First-principles data

[r²SCAN] HgLu3N (#221): number of electrons in occupied 5d states per Lu atom = 2.1, occupied Lu 5d band center relative to the Fermi level = -2.26 eV, number of electrons in occupied 4f states per Lu atom = 14, occupied Lu 4f band center relative to the Fermi level = -4.95 eV, number of electrons in occupied 5d states per Hg atom = 9.8, occupied Hg 5d band center relative to the Fermi level = -7.21 eV
[r²SCAN] Th6CoTl2 (P-62m): number of electrons in occupied 6d states per Th atom = 2.9, occupied Th 6d band center relative to the Fermi level = -1.62 eV, number of electrons in occupied 5f states per Th atom = 0.4, occupied Th 5f band center relative to the Fermi level = -1.04 eV, number of electrons in occupied 3d states per Co atom = 7.8, occupied Co 3d band center relative to the Fermi level = -1.88 eV